| Formula | Case | Theory | Remark | Result |
|---|---|---|---|---|
| bare TiN(100) surface | reaction [C4H9S]* + GaMe3 → Me* + [C4H9S]GaMe2 (GaMe3 = trimethylgallium) at a full inhibitor layer of butanethiol (bound by BuSH → C4H9S* + ½ H2; 5.6 per nm²), less one molecule per cell,, 1.78 nm² cell, gas at 10 Pa | transition-state theory on r2SCAN+rVV10 | not checked against measurements; in the adsorbed product the ligand only bridges to the surface; the reference layer relaxed to a lower form; the separated products may be too high; with estimated vibrations | EA (Arrhenius) for volatile product desorption at 250 °C 1.50 eV; log10 A (s⁻¹) for desorption of the gaseous product at 250 °C 20.4; common logarithm of k_des in s⁻¹ for the volatile product at 250 °C 6.0 |
| clean Mo(110) | MoF6 adsorbed on a full inhibitor layer of butanal (bound by butanal → C4H7O* + ½ H2; 5.9 per nm²), less one molecule per cell,, 1.54 nm² cell | transition-state theory on r2SCAN+rVV10 | not checked against measurements; it binds more strongly between the inhibitors; the adsorbed precursor is ionized, so this holds only at about one per cell; with estimated vibrations | Arrhenius Ea for molecular desorption at 400 °C 1.58 eV; log10 of the desorption prefactor of the molecularly adsorbed species in s⁻¹ at 400 °C 15.3; common logarithm of k_des in s⁻¹ for the molecularly adsorbed species leaving intact at 250 °C 0.1; common logarithm of k_des in s⁻¹ for the molecularly adsorbed species leaving intact at 400 °C 3.5; common logarithm of k_des in s⁻¹ for the molecularly adsorbed species leaving intact at 550 °C 5.7 |
| a-HfO₂ (6.7 OH/nm²) | reaction [C6H4N3]* + Hf(NMe2)4 → NMe2* + [C6H4N3]Hf(NMe2)3* (Hf(NMe2)4 = tetrakis(dimethylamido)hafnium) at a full inhibitor layer of benzotriazole (bound by benzotriazole + OH* → C6H4N3* + H2O; 4.2 per nm²), 1.19 nm² cell | optB88-vdW//r2SCAN+rVV10 | not checked against measurements; a product has no bond to the surface, and might desorb; one patch of a glass that a learned potential made | E(adsorbed products) − E(separated reactants) -0.74 eV |
| clean W(110) | reaction Hf(NMe2)4 → C8H23HfN4* + H* (by C-H scission; Hf(NMe2)4 = tetrakis(dimethylamido)hafnium) at a full inhibitor layer of hexanethiol (bound by HexSH → C6H13S* + ½ H2; 6.1 per nm²), 1.48 nm² cell, gas at 10 Pa | transition-state theory on rev-vdW-DF2//r2SCAN+rVV10 | not checked against measurements; from a constrained structure, not a true saddle; the inhibitors move aside, over an unknown barrier; with estimated vibrations | log10[k(250 °C)/s⁻¹] for the adsorbed precursor state reacting -97.4 |
| amorphous Al2O3 with 7.2 OH per nm² | reaction C8H11O2Si* + H2 → C8H12O2Si + H* at a full inhibitor layer of trimethoxy(phenyl)silane (bound by SiPh(OMe)3 + H* → SiC8H11O2* + CH4O; 1.8 per nm²), 1.11 nm² cell | r2SCAN+rVV10 | one patch of a glass that a learned potential made; the slab has a lower form | Bader partial charge on the reacting O atom in the transition-state structure -1.55 e; Bader partial charge on the reacting Si atom in the transition-state structure 3.18 e |
| α-cristobalite SiO₂(101) slab terminated by single silanols at a coverage of 4.9 nm⁻² | reaction O-H* + Mo(PhEt)2 → O-Mo(PhEt)(PhEt·H)* (Mo(PhEt)2 = bis(ethylbenzene)molybdenum), 1.63 nm² cell | ωB97M-V//r2SCAN+rVV10 | r2SCAN+rVV10 missed its lab check on barriers; a lower path may exist | surface reaction barrier starting from the adsorbed state 1.80 eV; TS energy relative to separated reactants 0.69 eV |
| clean Cu(111) | reaction CH3O3S* → CH3O2S* + O* at a full inhibitor layer of methanesulfonic acid (bound by MeSO3H → CH3SO3* + ½ H2; 5.4 per nm²), 1.48 nm² cell | transition-state theory on r2SCAN+rVV10 | this method missed its lab check on layers' densities and losses; other bonds change too; the products may lie far above their lowest places; with estimated vibrations | log10 of the reverse rate constant in s⁻¹ at 250 °C 3.7 |
| clean Ru(0001) | reaction SiH2(NEt2)2 → SiH(NEt2)2* + H* (SiH2(NEt2)2 = bis(diethylamino)silane) at a full inhibitor layer of butanethiol (bound by BuSH → C4H9S* + ½ H2; 5.7 per nm²), 1.57 nm² cell, gas at 10 Pa | transition-state theory on optB88-vdW//r2SCAN+rVV10 | not checked against measurements; a surface atom is drawn up, over an unknown barrier; from a constrained structure, not a true saddle; the final products' energy is unknown; the inhibitors move aside, over an unknown barrier; with estimated vibrations | log10 of the net turnover frequency in s⁻¹ at 150 °C, neglecting competing reactions -63.5; log10 of the net turnover frequency in s⁻¹ at 250 °C, neglecting competing reactions -52.0; log10 of the net turnover frequency in s⁻¹ at 350 °C, neglecting competing reactions -44.2 |
| clean Ir(111) | reaction MoO2Cl2 → MoO2Cl* + Cl* at a full inhibitor layer of aniline (bound by aniline → aniline*; 1.3 per nm²), less one molecule per cell,, 1.59 nm² cell, gas at 10 Pa | transition-state theory on rev-vdW-DF2//r2SCAN+rVV10 | not checked against measurements; an unconfirmed saddle; the product can fall back, so it assumes a further step that takes 1 s; with estimated vibrations | log10 of the net turnover frequency in s⁻¹ at 250 °C, neglecting competing reactions 2.0; log10 of the net turnover frequency in s⁻¹ at 400 °C, neglecting competing reactions 1.7; log10 of the net turnover frequency in s⁻¹ at 550 °C, neglecting competing reactions 0.1 |
| amorphous Si₃N₄ surface with 4.3 NH₂ nm⁻² and 4.3 NH nm⁻² | reaction N-H* + Y(MeCp)3 → N-Y(MeCp)2* + MeCpH (Y(MeCp)3 = tris(methylcyclopentadienyl)yttrium), 1.16 nm² cell, gas at 10 Pa | transition-state theory on rev-vdW-DF2//r2SCAN+rVV10 | this method missed its lab check on sticking probabilities; its edge-sharing tetrahedra may be unusually reactive; one patch of a glass that a learned potential made; the reference surface relaxed to a lower form; the slab has a lower form | activation energy of the reaction from the adsorbed state, from the local Arrhenius slope at 250 °C 1.03 eV; log10[k(250 °C)/s⁻¹] for the adsorbed precursor state reacting 3.2; log10 of the reverse rate constant in s⁻¹ at 250 °C 7.8; log10 γ (γ = reaction probability per collision) at 250 °C -4.6 |